DFT results

## KMgScN2 (P-4m2, #115), [001] axis strained uniaxially by +0.8%
PBEsol results
mean strain normal to the load axis: -0.039 %

## trigonal Te (P3121), -0.75% uniaxial strain along [11-20]
PBEsol results
mean strain normal to the load axis: 0.202 %

## MnCo2 (P-3m1), -1% uniaxial strain along [1-100]
PBEsol results
mean strain normal to the load axis: 0.262 %

## La3TiAl2O9 (P4/mmm, #123), [110] axis strained uniaxially by +2%
PBE results
mean strain normal to the load axis: -0.534 %

## LaNi3 (R-3m), -1% uniaxial strain along [1-100]
PBEsol results
mean strain normal to the load axis: 0.369 %

## HfZrN2 (P-6m2), -1% uniaxial strain along [0001]
r2SCAN results
mean strain normal to the load axis: 0.183 %

## Hf2WTi2C5 (R3m, #160), [1-100] axis strained uniaxially by +0.75%
PBEsol results
mean strain normal to the load axis: -0.160 %

## GaAl3N4 (P3m1), -0.8% uniaxial strain along [0001]
PBEsol results
mean strain normal to the load axis: 0.167 %